DFT-r2SCAN run on monoclinic In4Ga3P6As in Cm, +2.25% shear deformation between [010] and [100] finished: calculated band gap = 1.16 eV
r²SCAN+D3(BJ)-ATM run on orthorhombic HfNbTi2O8 in Cmm2 finished: net magnetic moment = 0.08 μB per atom
DFT-PBEsol run on trigonal BaAg2S2 in P-3m1, (10-10) biaxial strain, ε = -3% finished: energy relative to the unstrained cell = 14.55 meV/atom, mean in-plane stress, positive in tension = -3.472 GPa
DFT-PBE run on tetragonal SrSc2Si2 in P4mm finished: density = 2.444 g/cm³, mean distance to the nearest neighbour = 2.744 Å, lattice constant a = 4.799 Å, lattice constant c = 6.894 Å, mean distance from the Sr site to its first shell of neighbours = 3.066 Å